Calculated properties

the reaction BHOC(CF3)(CHC(CF3)(O))* → hfac* + BH* on Ir(100) (hfac: hexafluoroacetylacetonate) was studied in harmonic transition-state theory on RPBE//rev-vdW-DF2, where its log10(k_f/s⁻¹) at 200 °C equals 6.3, its log10(k_f/s⁻¹) at 300 °C equals 7.4, its log10(k_f/s⁻¹) at 400 °C equals 8.2 and its log10 of the backward rate constant in site⁻¹ s⁻¹ at 300 °C and unit coverages equals 2.0. Within harmonic transition-state theory on optB88-vdW//rev-vdW-DF2, the reaction Ru(Me-amd)2(CO)2* → Ru(Me-amd)2(CO)* + CO* on Ru(0001) precovered with 3.8 NH per nm² (1.59 nm² cell, Me-amd: N,N'-dimethylacetamidinate) (remark: the same calculation in rev-vdW-DF2 missed its lab check on clean surfaces' barriers; may be too fast, as any rise to the separated fragments isn't counted) is found to have a log10(k_f/s⁻¹) at 200 °C of 9.9, a log10(k_f/s⁻¹) at 300 °C of 10.5, a log10(k_f/s⁻¹) at 400 °C of 10.9 and a log10 of the probability of reaction per impinging gas molecule at 300 °C, provided the layer does not block it of 0.0.